DFT results

When SrAlGa₅ (#99) is calculated with r²SCAN, the formation energy from the elements is -0.26 eV atom⁻¹. When the SrMgZn₂Ge₂ (11-20) surface (#164) (8.6 Å thick layer) is calculated with HSE12s, the calculated bandgap energy is 0.25 eV. We ran GGA-PBEsol on InAsO₄ (#141) and found that its CBM effective mass is 0.22 m0. We ran r²SCAN on neutral antisite Al on the Ga sublattice (Al_Ga) in ordered In₀.₄Ga₀.₂Al₀.₄N (#119) (pure-element reservoirs, 50-atom supercell) and found that its ΔEf is -1.82 eV. When the CsCuF₃ (100) surface (#127) (6.4 Å thick layer) is calculated with r²SCAN (remark: doubtful), the net magnetization is 0.20 μB/atom. We ran HSE06 on LiBrF₄ (#82) and found that its formation energy from the elements is -1.59 eV atom⁻¹. When Ta-site Hf (Hf_Ta) (next to 4 Mo and 4 W) in ordered TaW₀.₇₅Mo₀.₂₅ (#47) (sublattice concentration 1/16) is calculated with HSE06, the mean density of states in a window of roughly ±0.4 eV centred on EF is 0.697 states/eV per atom. When O-site C (C_O) in rutile-type RuO₂ (sublattice concentration 1/16) is calculated with HSE06, the substitutional energy is 4.19 eV.